GGA-PBEsol gives GeSi<sub>2</sub>O<sub>6</sub> (No. 21) (under biaxial strain of +1% in the (010) plane) an energy difference ΔE with respect to the unstrained lattice of 1.468 meV atom⁻¹ and an avg. in-plane stress (+ = tension) of 1.758 GPa.